hybrid DFT (HSE06) gives germanium on the aluminum site next to lithium on the aluminum site (GeAl–LiAl) in AlN (charge +1, spin 1, about C1 symmetry, nucleus: Al with 4 N at 1.86 to 1.90 Å, 4.61 Å from the atom with the most spin) (remark: the ground state is unsure) a quadrupole coupling eQVzz/h of ²⁷Al of -4.00 MHz, a field-gradient asymmetry η of 0.70, a net spin on the atom (in its Voronoi cell) of -0.002 electrons, a net s spin on the atom (in its PAW sphere) of -0.003 electrons, a net p spin on the atom (in its PAW sphere) of -0.005 electrons and a net d spin on the atom (in its PAW sphere) of 0.004 electrons.
PBEsol on HSE06 geometries gives Y on Al's site next to Zr on Al's site in α-Al2O3 in R-3c (charge -1, spin 1, about C1 symmetry, nucleus: Al with 6 O at 1.73 to 2.05 Å, 3.64 Å from the atom with the most spin) a quadrupole coupling eQVzz/h of ²⁷Al of -10.6 MHz and a net spin on the atom (in its Voronoi cell) of 0.005 electrons.